DFT results

[r²SCAN+U] Li4VCl6F (space group R3m, no. 160): volume = 21.5 Å³/atom